DFT results

DFT-r2SCAN run on Ti3Rh4Zn (R-3m) finished: reflectivity at 450 nm = 53 %, reflectivity at 550 nm = 48 %, reflectivity at 633 nm = 47 %, reflectivity at 650 nm = 47 %
DFT-r2SCAN run on ReMgBa2N4 (P2_1/m) finished: reflectivity at 450 nm = 19 %, reflectivity at 550 nm = 15 %, reflectivity at 633 nm = 13 %, reflectivity at 650 nm = 13 %
DFT-r2SCAN run on MnZn2Ga (I4/mmm) finished: reflectivity at 450 nm = 63 %, reflectivity at 550 nm = 61 %, reflectivity at 633 nm = 51 %, reflectivity at 650 nm = 50 %
DFT-r2SCAN run on PdYSrSe3 (Cmcm) finished: reflectivity at 450 nm = 26 %, reflectivity at 550 nm = 23 %, reflectivity at 633 nm = 20 %, reflectivity at 650 nm = 20 %